We ran r²SCAN on trigonal ScCo2P2 [P-3m1, #164] and found that its energy of formation is -0.93 eV per atom.
When a (10-12)-oriented surface of hexagonal LiBaP [P63/mmc, #194] (slab: large) is calculated with the study of adsorption in HSE06+D4 (starting from r2SCAN's structures), the adsorption energy of CO by HSE06+D4 is -0.89 eV.
We ran HSE06 on triclinic PbNd6O4(PO4)4 [P-1, #2] and found that its electronic permittivity is 3.36, its lowest optical vibration at Γ is 37 cm⁻¹ and its highest vibration at Γ, with the longitudinal shift is 1178 cm⁻¹.
When triclinic nickel(II) nitrate [P-1, #2] is calculated with PBEsol, the largest atomic moment is 1.49 μB, the magnetisation is 0.00 T and the lead of parallel spins over the best other order is -10 meV per magnetic atom.